Calculated properties

- amorphous HfO2 with 6.7 OH per nm², reaction O-H* + HfCp(OMe)3 → O-Hf(OMe)3* + CpH (HfCp(OMe)3 = (cyclopentadienyl)trimethoxohafnium) at a full inhibitor layer of acetic acid (bound by AcOH + OH* → C2H3O2* + H2O; 6.7 per nm²), less one molecule per cell,, 1.19 nm² cell: r2SCAN+rVV10 (remark: a surface atom is drawn up, over an unknown barrier; an unconfirmed saddle; one patch of a glass that a learned potential made) Bader charge of the reacting O atom at the transition state -1.31 e, Bader charge of the reacting H atom at the transition state 0.35 e, Bader charge of the reacting Hf atom at the transition state 2.62 e, Bader charge of the reacting C atom at the transition state -0.19 e
- (0001) facet of wurtzite-type ZnO bearing 5.6 bridging hydroxyl (OH) groups per square nanometer, reaction [C6H6N]* + MoCl5 → Cl* + [C6H6N]MoCl4 at a full inhibitor layer of aniline (bound by aniline + OH* → C6H6N* + H2O; 4.9 per nm²), less one molecule per cell,, 1.44 nm² cell, gas at 10 Pa: transition-state theory on r2SCAN+rVV10 (remark: not checked against measurements; from a constrained structure, not a true saddle; the adsorbed precursor is ionized, so this holds only at about one per cell; the polar slab has an unscreened field; the reference layer relaxed to a lower form; with estimated vibrations) Arrhenius activation energy of the reaction from the adsorbed state (400 °C) 1.18 eV, log10 of the prefactor of the reaction from the adsorbed state in s⁻¹ (400 °C) 12.0, log10 of the rate constant of the reaction from the adsorbed state in s⁻¹ (400 °C) 3.2
- hydroxylated rutile SnO2(110) surface, terminal OH density 4.7 nm⁻² and bridging OH density 4.7 nm⁻², reaction O-H* + Ru(tmm)(CO)3 → O-Ru(CO)3(tmm·H)* (Ru(tmm)(CO)3 = tricarbonyl(trimethylenemethane)ruthenium), 1.29 nm² cell: r2SCAN+rVV10 (remark: other bonds change too; sensitive to the slab's thickness) H-C distance at the transition state (a bond that the reaction forms) 1.27 Å, Ru-O distance at the transition state (a bond that the reaction forms) 3.24 Å, O-H distance at the transition state (a bond that the reaction breaks) 1.57 Å, lower bound on the transition state's imaginary frequency 342 cm-1
- a-SiO2 with a surface OH coverage of 4.1 per nm², reaction O-[C3H9Si]* + Ru(EtCp)(NC4H4) → O-Ru(NC4H4)* + [C3H9Si]EtCp (Ru(EtCp)(NC4H4) = (ethylcyclopentadienyl)(pyrrolyl)ruthenium) at a full inhibitor layer of (dimethylamino)trimethylsilane (bound by SiMe3(NMe2) + H* → SiC3H9* + C2H7N; 2.8 per nm²), less one molecule per cell,, 1.45 nm² cell, gas at 10 Pa: transition-state theory on ωB97M-V//r2SCAN+rVV10 (remark: not checked against measurements; a higher saddle may lie on the way; from a constrained structure, not a true saddle; one patch of a glass that a learned potential made; the slab has a lower form; with estimated vibrations) log10 of the rate constant of the reaction from the adsorbed state in s⁻¹ (250 °C) -25.7
- bare (110) face of tungsten, reaction SiH3(NiPr2) → SiH2(NiPr2)* + H* (SiH3(NiPr2) = (diisopropylamino)silane) at a full inhibitor layer of aniline (bound by aniline → C6H6N* + ½ H2; 2.7 per nm²), 1.48 nm² cell: r2SCAN+rVV10 (remark: an unconfirmed saddle) Bader charge of the reacting Si atom at the transition state 1.82 e, Bader charge of the reacting H atom at the transition state -0.54 e
- clean TiN(100) surface, reaction LaCp3 → C15H14La* + H* (by C-H scission, with the H going to the surface's N; LaCp3 = tris(cyclopentadienyl)lanthanum), 1.16 nm² cell: optB88-vdW//r2SCAN+rVV10 (remark: r2SCAN+rVV10 missed its lab check on barriers) activation barrier (from the adsorbed state) 0.89 eV, transition-state energy (relative to the separated reactants) -0.41 eV
- bare (110) face of molybdenum, dicarbonyl(methylcyclopentadienyl)(nitrosyl)molybdenum adsorbed on a full inhibitor layer of aniline (bound by aniline → C6H6N* + ½ H2; 2.6 per nm²), 1.54 nm² cell: optB88-vdW//r2SCAN+rVV10 (remark: not checked against measurements) molecular adsorption energy (negative if bound) -0.85 eV
- distorted cubic TaN(100), bare, reaction C4H10O3P* + H2O → BuPO3H2 + OH* at a full inhibitor layer of butylphosphonic acid (bound by BuPO3H2 → PC4H10O3* + ½ H2; 5.2 per nm²), 1.54 nm² cell, gas at 10 Pa: transition-state theory on optB88-vdW//r2SCAN+rVV10 (remark: r2SCAN+rVV10 missed its lab check on layers' densities and losses; the ideal slab's distortion is peculiar to this cell; the reference surface relaxed to a lower form) Arrhenius activation energy of the reaction from the adsorbed state (250 °C) 0.37 eV, log10 of the rate constant of the reaction from the adsorbed state in s⁻¹ (250 °C) 5.4, log10 of the reaction probability per collision (250 °C) -21.1